crystal  symmetry  case  method  remark  result
PtAl2  Fm-3m  Ta migration by the vacancy mechanism, on Al's site, paired with a vacancy of Al  DFT (r2SCAN)  not checked against measurements; activation energies built on it missed their lab check  migration barrier in all three dimensions 1.47 eV; highest saddle-point energy for solute jumps, relative to the most stable solute–vacancy pair 1.47 eV
transition state of the gas-phase protolysis NiCp(NO) + CH3OH → Ni(CH3O)(NO) + CpH  -  singlet pathway  ωB97X-D3(BJ)  spin-contaminated  modulus of the imaginary frequency ω‡ 879 cm-1; Hirshfeld fragment charge (first reactant) 0.10 e; absolute net spin population of the first-reactant fragment 0.06
dissociation of adsorbed Al(CH3)I2 into adsorbed Al(CH3)I and I on Mo(110)  -  -  harmonic transition-state theory on r2SCAN+rVV10//rev-vdW-DF2  the same calculation in rev-vdW-DF2 missed its lab check on barriers; a bond is so stretched that an adsorbate may be little more than its pieces; a pose with a barely broken bond is lower  log10(kf/s⁻¹) at 200 °C 10.2; log10(kf/s⁻¹) at 300 °C 10.6; log10(kf/s⁻¹) at 400 °C 10.8
polar Pca2_1 HfO2(001) slab between the (110) faces of two molybdenum electrodes shorted together  -  8 cation planes thick, bcc Mo strained to fit the film, abrupt single-domain model, polarization counted from cubic fluorite, with 1 O removed for each outermost cation at its top interface, at the bottom electrode  r2SCAN+rVV10  this method missed its lab check; includes any change in the interface's bonding  n-type SBH difference between polarization states (away from minus toward the electrode) -0.68 eV; effective screening length λ -0.058 angstrom
hexagonal Ru  P6_3/mmc, hexagonal  W solute atom at the (0001) surface, W incorporated substitutionally in the Ru edge row of the close-packed B ledge (triangular riser), line density 1/(8.1 Å), unreconstructed (01-19) vicinal face, terraces of mean width 10.5 Å bounded alternately by A and B ledges  DFT (PBEsol)  converged only to about 0.04 eV  work-function shift Δφ with respect to the clean surface -0.02 eV
slab model of the tetragonal Hf0.5Zr0.5O2 (101) surface (P42/nmc, free-standing, 6 cation layers)  -  3.6 × 3.6 × 5.2 Å indexing cell, Hf and Zr planes alternating, bare, 2 Hf replaced by Nd with 1 O vacancy per 45 Å², dopants in the central layers  r2SCAN+rVV10  not checked against measurements; includes the doped film's leaving its phase  effective coordination number averaged over Nd sites 7.7; mean distance from Nd to its bonded neighbours 2.417 angstrom; average Bader charge of Nd 2.19 e; distance between the two closest Nd atoms 3.68 angstrom; closest Nd-to-O-vacancy distance 4.03 angstrom; mean per-bond change in bond vector at large distances from the dopants 0.51 angstrom
Ti diffusion along the coincidence-site-lattice interface between Mo(110) and β-Si3N4(0001)  -  15:2 coincidence cell, rotation angle 19.5°, Si3N4 strained by 3.6% and 1.5%  DFT (r2SCAN)  this method missed its lab check; an idealized interface  E_segr vs the solute in its ground-state site in bulk Mo (<0 = bound) -0.66 eV
amorphous Ga-Zn-O with Ga:Zn = 5:1  -  O atom (of a hydroxyl; neighbours Ga at 1.82 Å (which has 4 O), Ga at 1.97 Å (6 O); H at 0.979 Å; 0.98 Å from the defect) at interstitial H (charge +1; as a hydroxyl; nearest metals Ga at 2.3 Å, Ga at 2.4 Å, Ga at 2.5 Å, Ga at 2.5 Å and Ga at 3.1 Å), broadening of 1 eV, energy axis shifted so the ZnO peak matches experiment  r2SCAN with a full core hole  such values missed their lab check; a learned potential made the glass  rising-edge energy at 0.25 Mb in the O K-edge absorption spectrum 534.14 eV; O K-edge XAS centroid (528–548 eV) 540.13 eV; X-ray absorption peak energy Ep (O K edge, 1st of 3 peaks) 537.5 eV; energy of the 2nd of 3 maxima in the oxygen K-edge X-ray absorption spectrum 543.1 eV; energy of the 3rd of 3 peaks in the O K-edge XAS spectrum 547.2 eV
Pt(CH2CHCH2)* → Pt* + CH2CHCH2* on the Pt(111) surface  -  -  optB88-vdW//rev-vdW-DF2  the same calculation in rev-vdW-DF2 missed its lab check  transition-state energy relative to the adsorbed reactant 0.77 eV
a shorted capacitor of wurtzite Al0.67Sc0.33N (0001) between Ru(0001) electrodes  -  10 cation planes thick, ordered alloy with zigzag chains of the rarer cation, hcp Ru strained to fit the film, abrupt single-domain model  r2SCAN+rVV10  not checked against measurements  lower principal misfit strain in the electrode fitted to the film (+ tensile, − compressive) 0.3 %; major principal strain imposed on the electrode to fit the film (positive in tension) 0.8 %
m-ZrO2  -  Al on the Zr site complexed with Cl on the O site, charge -1, spin 1/2, on the O site with 3 Zr at a mean 2.09 Å, about C1 symmetry, nucleus: Zr with 7 O at 2.03 to 2.33 Å, 3.96 Å from the atom with the most spin  DD-PBE0 on HSE06 geometries  -  local spin population from Voronoi analysis 0.024 electrons
amorphous In-Ga-Zn-O (In:Ga:Zn = 2:3:1)  -  Ga atom (bonded to 5 O at 1.90 to 2.06 Å), sample 6, generated by quenching, no defect introduced  HSE06 on r2SCAN geometries  such values missed their lab check; a learned potential made the glass  ⁷¹Ga QCC (C_Q) 13.0 MHz
2H-phase WS2 (P63/mmc) with 4.17% Zr-for-W substitution (dopant concentration 7.7×10²⁰ cm⁻³)  -  periodically doped bulk layered solid, neutral dopants, cell held at the pristine r2SCAN+rVV10 size and shape, no spin-orbit interaction  LAK on r2SCAN+rVV10 geometries  not checked against measurements; its carriers just fill a band of the ordered array, and might be free in a random alloy  theoretical doped-minus-undoped band gap difference using the host-like band edges -0.099 eV
amorphous SiOCN containing 11 atomic percent hydrogen (modeled as Si40O40N18C10H14)  -  one He atom, at one cell's bottleneck, in a ring of 8 Si, 2 C, 1 N and 5 O atoms, centred 2.14 Å from the nearest atom of the undisturbed glass, closest contact He to H 2.19 Å, at the transition state  r2SCAN+rVV10  the glass is a bond-switching model  rigid-host harmonic ω_max of the guest 460 cm-1; guest harm. vib. freq. (2nd highest, glass fixed) 140 cm-1
TiF4 adsorbed on Al-terminated γ-TiAl(110) precovered with 6.6 C2H5 per nm²  -  1.37 nm² cell  optB88-vdW//rev-vdW-DF2  the same calculation in rev-vdW-DF2 missed its lab check on clean surfaces; the surface itself rearranges; the layer rearranges into a higher form than its reference, and a lower one may exist; may include a further rebuilding of the surface  adsorption energy ΔE_ads (exothermic negative) -0.20 eV; adsorption energy penalty vs. the clean surface (positive = weaker binding) 2.45 eV
tetragonal TiSrO3  -  Mg on the Ti site complexed with an O monovacancy, charge +1, spin 1/2, on the O site with 4 Sr and 2 Ti at a mean 2.49 Å, about C1 symmetry, nucleus: Sr with 11 O at 2.60 to 2.84 Å, 2.6 Å from the atom with the most spin  PBEsol on HSE06 geometries  this charge is never the stable one; some of the distortion may be the host's own; the isotropic part lacks core polarization  ⁸⁷Sr Fermi contact constant a 3.45 MHz; dipolar hyperfine coupling constant T of ⁸⁷Sr (A∥ = a_iso + 2T) -0.23 MHz
amorphous Ga2O3  -  O atom (bonded to 3 Ga; 3.19 Å from the defect) (the lower in coupling of 2 such) at interstitial H (charge -1; as a hydroxyl; nearest metals Ga at 2.4 Å, Ga at 2.5 Å, Ga at 2.6 Å, Ga at 2.6 Å and Ga at 2.9 Å)  LAK on r2SCAN geometries  such values missed their lab check; a learned potential made the glass; metals trap two of the electrons; includes a lasting rearrangement of the glass  NQCC C_Q for ¹⁷O 2.77 MHz
amorphous In-Ga-O with In:Ga = 1:5  -  Ga atom (bonded to 4 O; 2.11 Å from the defect) at an O vacancy with two H 4.0 and 5.8 Å away (charge +2; as one H on metal and a hydroxyl; the missing O was bonded to 3 Ga; the metals nearest to the vacant site are Ga at 2.1 Å, Ga at 2.2 Å, Ga at 2.6 Å, Ga at 2.8 Å and Ga at 3.0 Å)  DFT (r2SCAN)  not checked against measurements; a learned potential made the glass; includes a lasting rearrangement of the glass; without the cell's charged background, about 0.2 eV higher per unit of positive charge; with the core hole its sign may differ  Ga 1s binding energy shift without final-state effects, relative to the Ga average in the defect-free film 0.95 eV; initial-state gallium 1s core-electron binding energy minus that of the same atom without the defect 0.40 eV
I:CdSe in the wurtzite (P6₃mc) structure at [I] = 2.4×10²⁰ cm⁻³, i.e. 1.39% of the Se sites  -  non-SOC calculation, ordered array of charge-neutral dopants, undoped r2SCAN+rVV10 cell parameters  TASK on r2SCAN geometries  the same calculation in HSE06 missed its lab check  EF − EV 2.753 eV; absorption-edge blueshift 0.763 eV; electron optical mass 0.276 m_e; unscreened plasma energy ħω_p 1.11 eV
wz-ZnO with a cation-site Cd concentration of 8.33%  -  (0001) layer biaxially strained by +2%, one quasi-random Zn44Cd4O48 structure, one polar domain  r2SCAN+rVV10  -  clamped-ion piezoelectric coefficient e33 -0.61 C m⁻²; e33, ionic part 2.30 C m⁻²; C33 at fixed internal atomic coordinates 272 GPa
CdF2(111)  -  ligand transfer F* + BCl3 → Cl* + BFCl2, which hands Cl to a top Cd atom (originally bonded to 7 F), 1.50 nm² cell  r2SCAN+rVV10  not checked against measurements  energy of the deepest minimum found relative to the separated reactants -2.96 eV; reaction energy from the most strongly bound state found to the separated products 1.59 eV
Co_4 on TiN(111):NH, with NH in all sites of the next N layer  -  lowest-energy geometry found, no chemical reaction with the support  RPBE  the same calculation in r2SCAN+rVV10 missed its lab check; rests on an intact structure that is metastable against reacting with the surface; an idealized termination  formation energy per atom relative to the bulk metal 1.52 eV; energy released per atom on forming the adsorbed cluster from free gas-phase atoms (positive if exothermic) 2.83 eV
interstitial Ga near the interface of amorphous SiO2 on amorphous InGaZnO4 (model 2)  -  2.3 Å into the amorphous SiO2 from interface 2, bonded to 5 O at charge +3, bonded to 1 O at charge +1, Fermi level at the VBM of amorphous InGaZnO4, against α-Ga  DFT (r2SCAN)  one site in one model; its depth differs with its charge; not checked against measurements  E_f (q = +2) -2.51 eV
orthorhombic Al3Ni  Pnma, orthorhombic  cementite-type structure, axes c < a < b, in tension along [010], other stresses relaxed  DFT (r2SCAN)  -  volume change at 1% tensile strain 0.4 %; volume change at 2.5% tensile strain 1.2 %; volume change at 5% tensile strain 2.4 %; volume change at 7.5% tensile strain 3.3 %; volume change at 10% tensile strain 4.0 %
aqueous-phase scission of the Si-O linkage by HF2⁻ in the Si(CH3)(OH)2-OSi(OH)3 cluster representing an organosilicate low-κ dielectric  -  3 additional explicit water molecules, 1 M etchant, associative mechanism  ωB97M-V/SMD//B3LYP-D4  this method missed its lab check  log10 k (Eyring, per bond, k in s⁻¹, 25 °C, 1 M etchant) 4.4
amorphous In-Ga-O with In:Ga = 1:2  -  O atom (neighbours Ga at 1.86 Å (which has 5 O), Ga at 1.90 Å (5 O), In at 2.09 Å (5 O)), sample 8, generated by quenching, no defect introduced  LAK ΔSCF on r2SCAN geometries  not checked against measurements; a learned potential made the glass  O 1s core-level shift (CLS) from the mean O binding energy in the pristine film -0.49 eV
ZnF2(110) slab  -  reaction Zn* + 2 F* + 2 NMe3(g) → Zn vacancy + ZnF2(NMe3)2(g) at a top Zn atom (originally bonded to 5 F), simulation cell with a 1.65 nm² cross-section parallel to the surface  HSE06-D3(BJ)//r2SCAN+rVV10  not checked against measurements  ΔE_rxn per atom removed (overall reaction) 1.60 eV
bare bixbyite Y2O3(111)  -  ligand transfer O* + COF2 → O-COF* + F*, which hands F to a top Y atom (originally bonded to 5 O), 1.94 nm² cell  r2SCAN+rVV10  not checked against measurements  binding energy of the reactant on the surface before reaction (negative if bound) -2.30 eV; reaction energy from the separated reactants to the product -2.96 eV
interstitial H near the interface of Si3N4 on the polar faces of GaN  -  5.0 Å into the amorphous Si3N4 from interface 1, the Ga face, (0001), of GaN against Si3N4, bonded to 1 N at charge +1, bonded to 1 Si at charge -1  DFT (r2SCAN)  one site in one model; a metastable level in HSE06; the same calculation in HSE06 missed its lab check  E(0/-1) − EV, with EV of GaN 0.96 eV
2H-AlN  -  Al self-interstitial, spin state with total moment 1 μB for defect charge 0 and 0 μB for defect charge -1, metastable form of the defect at charge 0  DD-r2SCAN  -  (0/-1) defect level above the top of the valence band 5.64 eV; (0/-1) defect level below the bottom of the conduction band 1.01 eV
α-quartz SiO2  P3221  As on Si's site next to C on O's site, net spin 1 μB at charge 0 and 0 μB at charge -1  DD-r2SCAN  it has rearranged away from the named sites; such values missed their lab check  structural relaxation energy of the q = 0 state from the atomic positions of the q = -1 state 1.28 eV; S (q = 0, from the q = -1 geometry) 30; effective harmonic phonon energy of the q = 0 potential energy curve in the 0/-1 configuration coordinate diagram 34 meV; structural relaxation energy of the q = -1 state from the atomic positions of the q = 0 state 1.28 eV; S (q = -1, from the q = 0 geometry) 29; effective harmonic phonon energy of the q = -1 potential energy curve in the 0/-1 configuration coordinate diagram 36 meV
tetragonal Al3Os2  I4/mmm, tetragonal  self-supporting film (orientation (110), thickness 0.22 nm), thickness of 1 atomic plane  PBEsol on rescaled r2SCAN geometries  this method missed its lab check on elements' work functions  workfunction ϕ 4.94 eV